Computed values

* the aqueous cleavage of the Si-O bond of Si(OH)3-OSi(OH)3 (a cluster model of SiO2) by HF2⁻ with NH4⁺, 3 further explicit waters, etchant at 1 mol/L, its parts already together, associative path: B3LYP-D4/C-PCM (remark: this method missed its lab check) G(top) − G(bottom) at 25 °C for the two points that set the ωB97M-V barrier 56.9 kJ mol⁻¹
* Si–Si bond scission by aqueous OH⁻ in Si(GeH3)(SiH3)(OH)-SiH3 (SiGe cluster model), extra explicit waters: 3, etchant: 1 M, mechanism: associative: B3LYP-D4/C-PCM (remark: this method missed its lab check) G(top) − G(bottom) at 25 °C for the two points that set the ωB97M-V barrier 68.1 kJ mol⁻¹
* aqueous-phase acidic Si–F hydrolysis with H3O⁺ in a SiH2(SiH3)–F cluster representing silicon after halogen etching, extra explicit waters: 3, etchant: 1 M, mechanism: associative: B3LYP-D4/C-PCM (remark: this method missed its lab check; probably too high, as the hydronium must stay beside the bond) G(top) − G(bottom) at 25 °C for the two points that set the ωB97M-V barrier 75.8 kJ mol⁻¹
* the aqueous cleavage of the Si-O bond of Si(OH)2(O⁻)-OSiH3 (a cluster model of SiO2 in an alkali) by H3PO4, 3 further explicit waters, etchant at 1 mol/L, associative path: B3LYP-D4/C-PCM (remark: this method missed its lab check) G(top) − G(bottom) at 25 °C for the two points that set the ωB97M-V barrier 75.1 kJ mol⁻¹
* aqueous-phase hydrolysis of the Si–O linkage in Si(CH3)(OH)2-OSiH3, a cluster mimicking a low-dielectric-constant organosilicate, with the assistance of H2SO4, microsolvated by 3 additional H2O, c(preassociated etchant) = 1 mol/L, associative path: B3LYP-D4/C-PCM (remark: this method missed its lab check) G(top) − G(bottom) at 25 °C for the two points that set the ωB97M-V barrier 82.9 kJ mol⁻¹
* aq. HO2⁻ oxidation of Si(OH)3-GeH3 (Si-Ge bond, cluster model for SiGe), 3 extra explicit H2O, [etchant] = 1 M, multistep oxidation pathway: B3LYP-D4/C-PCM (remark: this method missed its lab check; ωB97M-V's barriers for Ge and SiGe are far above those from measured etch rates) G(top) − G(bottom) at 25 °C for the two points that set the ωB97M-V barrier 42.4 kJ mol⁻¹
* cleavage of the Si-N bond in Si(NHSiH3)2(OH)-NHSiH3 (Si3N4 cluster model) by aqueous HF in the presence of HCl, microsolvated by 3 additional H2O, c(preassociated etchant) = 1 mol/L, associative path: B3LYP-D4/C-PCM (remark: this method missed its lab check; ωB97M-V's Si-N barriers are far below those from measured etch rates) G(top) − G(bottom) at 25 °C for the two points that set the ωB97M-V barrier 43.1 kJ mol⁻¹
* the aqueous oxidation of the Ge-Si bond of GeH2(OH)-SiH3 (a cluster model of SiGe) by peracetic acid, 3 further explicit waters, etchant at 1 mol/L, multistep oxidation: B3LYP-D4/C-PCM (remark: this method missed its lab check; ωB97M-V's barriers for Ge and SiGe are far above those from measured etch rates) G(top) − G(bottom) at 25 °C for the two points that set the ωB97M-V barrier 63.7 kJ mol⁻¹
* the aqueous cleavage of the In-N bond of In(OH)2(H2O)-NHIn(OH)2(H2O) (a cluster model of InN) by F⁻, 3 further explicit waters, etchant at 1 mol/L, a path on which the metal first binds the new group: B3LYP-D4/C-PCM (remark: this method missed its lab check; the metal has fewer neighbors than in many solids, so may react far more easily than its film; the metal may hold too few waters; ωB97M-V's barriers on metals are below measured ones; forms with a further bridge, which can be much lower, were left out) G(top) − G(bottom) at 25 °C for the two points that set the ωB97M-V barrier 68.5 kJ mol⁻¹
* aqueous reaction Si(NHSiH3)2F-NHSiH3 + H2F3⁻ (Si–N scission, SiN_x cluster model), extra explicit waters: 3, etchant: 1 M, mechanism: associative: B3LYP-D4/C-PCM (remark: this method missed its lab check; ωB97M-V's Si-N barriers are far below those from measured etch rates) G(top) − G(bottom) at 25 °C for the two points that set the ωB97M-V barrier 53.1 kJ mol⁻¹
* the aqueous oxidation of the Ge-Si bond of Ge(SiH3)(OH)2-SiH3 (a cluster model of SiGe) by H2O2, no further explicit waters, etchant at 1 mol/L, one-step oxidation: B3LYP-D4/C-PCM (remark: this method missed its lab check; B3LYP-D4 and ωB97M-V disagree, so the saddle may be misplaced; a lower path may exist; ωB97M-V's barriers for Ge and SiGe are far above those from measured etch rates) G(top) − G(bottom) at 25 °C for the two points that set the ωB97M-V barrier 127.2 kJ mol⁻¹
* aqueous cleavage of the Sn-O bond of Sn(OH)3-OIn(OH)2(H2O) (a cluster model of an oxide of In, Ga, Zn or Sn, such as IGZO or ITO) by F⁻, extra explicit waters: 3, etchant: 1 M, path: new group binds to the metal first: B3LYP-D4/C-PCM (remark: this method missed its lab check; the metal has fewer neighbors than in many solids, so may react far more easily than its film; the metal may hold too few waters; ωB97M-V's barriers on metals are below measured ones; forms with a further bridge, which can be much lower, were left out) G(top) − G(bottom) at 25 °C for the two points that set the ωB97M-V barrier 39.4 kJ mol⁻¹
* splitting of the silicon model compound Si(OH)3-SiH3 at the Si-Si bond by the OH⁻ anion in water, extra explicit waters: 6, etchant: 1 M, mechanism: associative: B3LYP-D4/C-PCM (remark: this method missed its lab check) G(top) − G(bottom) at 25 °C for the two points that set the ωB97M-V barrier 69.4 kJ mol⁻¹
* aqueous cleavage of the Si-O bond of Si(CH(CH3)2)(OH)2-OSiH3 (a cluster model of a low-k film or a silane's monolayer) by HF with H3O⁺, microsolvated by 3 additional H2O, c(preassociated etchant) = 1 mol/L, associative path: B3LYP-D4/C-PCM (remark: this method missed its lab check) G(top) − G(bottom) at 25 °C for the two points that set the ωB97M-V barrier 73.8 kJ mol⁻¹
* Y silicate Y-O scission by HF2⁻ (Y(OH)2(H2O)-OSi(OH)3 cluster, aqueous phase), extra explicit waters: 3, etchant: 1 M, path: new group binds to the metal first: B3LYP-D4/C-PCM (remark: this method missed its lab check; the metal has fewer neighbors than in many solids, so may react far more easily than its film; the metal may hold too few waters; ωB97M-V's barriers on metals are below measured ones; forms with a further bridge, which can be much lower, were left out) G(top) − G(bottom) at 25 °C for the two points that set the ωB97M-V barrier 40.5 kJ mol⁻¹
* the aqueous cleavage of the Ga-As bond of Ga(OH)2(H2O)-AsH2 (a cluster model of GaAs) by HCl, 3 further explicit waters, etchant at 1 mol/L, its parts already together, direct path with no adduct: B3LYP-D4/C-PCM (remark: this method missed its lab check; a lower path may exist; the metal has fewer neighbors than in many solids, so may react far more easily than its film; the metal may hold too few waters; ωB97M-V's barriers on metals are below measured ones) G(top) − G(bottom) at 25 °C for the two points that set the ωB97M-V barrier 84.4 kJ mol⁻¹